When a surface Si atom (bonded to F and 2 Si, and to O of the adsorbate; 1.4 Å below the adsorbate-free surface's top heavy atom) beside reacted CoCp(CO)2 (inserted into a surface Si-Si bond) on Si(100)-(2×1), with one F on each dimer atom (coverage 0.85 per nm²) is calculated with PBEsol ΔSCF on r2SCAN+rVV10 geometries (remark: its lab check passed, but had no case like this; other products may be lower), the core-level Si 2p3/2 binding energy (from the vacuum level of the adsorbate-free surface, calibrated to one measured line) is 107.37 eV and the core-level Si 2p3/2 binding-energy shift (relative to the substrate's own line) is 1.73 eV. We ran PBEsol ΔSCF on r2SCAN+rVV10 geometries on a surface Si atom (bonded to 4 O, and to P of the adsorbate; 1.5 Å below the adsorbate-free surface's top heavy atom) beside intact adsorbed PH3 on dried amorphous SiO2, with strained, exposed Si and 1.4 free OH per nm² (coverage 0.69 per nm²) (remark: its lab check passed, but had no case like this; one small patch, and a learned potential made the glass; the surface is metastable, as it has a lower form) and found that its core-level Si 2p3/2 binding energy (from the vacuum level of the adsorbate-free surface, calibrated to one measured line) is 109.03 eV and its core-level Si 2p3/2 binding-energy shift (relative to the substrate's own line) is 0.46 eV.